lanthanum stannate pyrochlore by Boltzmann equation in the hybrid HSE06 -> fractional contribution of the wave-like channel to κph at T = 300 K (BTE, HSE06 force constants) 6.98 %, lattice thermal conductivity anisotropy ratio κ_max/κ_min at 300 K (BTE, HSE06) 1.00, HSE06-BTE phonon thermal conductivity at 300 K, minimised over all directions 6.46 W m⁻¹ K⁻¹, HSE06 mean relative line width of the phonon modes at 300 K from the Peierls-Boltzmann equation 2.34 %, directionally averaged HSE06 κL at 300 K 6.46 W m⁻¹ K⁻¹
Ni2GeO4 (Fd-3m) by Boltzmann equation in the hybrid HSE06 -> fractional contribution of the wave-like channel to κph at T = 300 K (BTE, HSE06 force constants) 2.00 %, HSE06 mean relative line width of the phonon modes at 300 K from the Peierls-Boltzmann equation 1.10 %
HgCaO2 (R-3m) by Boltzmann equation in the hybrid HSE06 -> fractional contribution of the wave-like channel to κph at T = 300 K (BTE, HSE06 force constants) 1.23 %, ratio of the largest to the smallest principal lattice thermal conductivity at 300 K calculated with the HSE06 hybrid functional 1.58, smallest principal value of the lattice thermal conductivity tensor at 300 K (HSE06) 11.64 W m⁻¹ K⁻¹, HSE06 average phonon linewidth-to-frequency ratio at 300 K 2.1 %, orientationally averaged κph at T = 300 K from the BTE with HSE06 force constants 13.90 W m⁻¹ K⁻¹
CaNi3C4O12 (R32) by Boltzmann equation in the hybrid HSE06 -> fractional contribution of the wave-like channel to κph at T = 300 K (BTE, HSE06 force constants) 15.74 %, HSE06 mean relative line width of the phonon modes at 300 K from the Peierls-Boltzmann equation 2.60 %